Simulation summary

r2SCAN+rVV10 run on GaN(0001) with 0.75 ML OH and 0.25 ML H2O together capping every top Ga atom, Si atom (in C3H9Si; bonded to 3 C, and to O of the surface) of the adsorbed product of the step O-H* + SiMe3(NMe2) → O-SiMe3* + HNMe2, coverage 0.95 per nm² (remark: the slab has an unscreened polarization field; the surface is metastable, as it has a lower form; the product may have lower forms) finished: shortest bond length Si-C = 1.86 Å, longest bond length Si-C = 1.88 Å, bond length Si-O (to the surface) = 1.64 Å, height above the adsorbate-free surface's top heavy atom = 1.7 Å
HSE06-D3(BJ)//r2SCAN+rVV10 run on a-HfO2 with an areal fluorine density of 6.7×10¹⁴ cm⁻², reaction Hf* + 4 F* + Sn(acac)2(g) → Hf vacancy + HfF3(acac)(g) + SnF(acac)(g) at a top Hf atom (originally bonded to 5 F and 1 O), 1.19 nm² cell (remark: r2SCAN+rVV10 missed its lab check on which materials etch; one patch of a glass that a learned potential made; the surface is metastable, as it has a lower form) finished: overall reaction energy per atom removed = 3.46 eV